Computed values

Task: estimate the HSE06 result for an interstitial O defect in the near-interface region of a SiO₂/4H-SiC(1-100) stack (0.0 Å into the 4H-SiC from interface 2, bonded to 1 C + 1 Si at charge +1, bonded to 2 Si at charge -2) (remark: one site in one model; this method missed its lab check).
Answer: isotropic C-13 HFC of the atom with the most spin, q = +1 26.9 MHz